Task: estimate the ωB97M-V/SMD//B3LYP-D4 with no outer waters and a literature proton hydration energy result for the one-electron reductive loss of 2 H2O from aqueous [Cu(C5H7O2)2(H2O)2] giving [Cu(C5H7O2)2]⁻ (ligand, in any protonation state: acetylacetonate) (remark: this method missed its lab check; the method's mean absolute error on like measurements is 0.49 V).
Answer: standard reduction potential vs SHE -0.30 V